Task: estimate the HSE06-D3(BJ)//r2SCAN+rVV10 result for the reaction Si-H* + Al(acac)3 → Si-Al(acac)2* + Hacac (ligand exchange on a hydrogen-ended surface) on Si(100)-(2×1):H (one H per dimer atom) (lateral cell size 1.18 nm²) (remark: its k-points omit Γ, so the gap may be too wide).
Answer: calculated gap of the thin slab with its surface states (before the step) 2.12 eV, highest occupied level of the slab (before the step, relative to vacuum) -5.50 eV, lowest unoccupied level of the slab (before the step, relative to vacuum) -3.38 eV, calculated gap of the thin slab with its surface states (after the step, with any gaseous product gone) 2.12 eV, highest occupied level of the slab (after the step, with any gaseous product gone, relative to vacuum) -4.21 eV and lowest unoccupied level of the slab (after the step, with any gaseous product gone, relative to vacuum) -2.09 eV

Task: estimate the HSE06-D3(BJ)//r2SCAN+rVV10 result for the etch step (*Si)2(*SiCl)GeCl + HCl(g) → (*Si)(*SiCl)GeCl2 + *SiH (HCl breaking the Ge-Si back bond) on Si0.5Ge0.5(100)-(2×1), with one Cl on each dimer atom (at the Ge that starts bonded to Cl at 2.16, Si at 2.40, Si at 2.41 and Si at 2.46 Å, whose 2.41 Å bond breaks, 1.22 nm² cell) (remark: its k-points omit Γ, so the gap may be too wide; one random arrangement of the alloy).
Answer: calculated gap of the thin slab with its surface states (before the step) 1.89 eV, highest occupied level of the slab (before the step, relative to vacuum) -6.59 eV, lowest unoccupied level of the slab (before the step, relative to vacuum) -4.69 eV, calculated gap of the thin slab with its surface states (at the transition state) 1.61 eV and calculated gap of the thin slab with its surface states (with the products adsorbed) 1.94 eV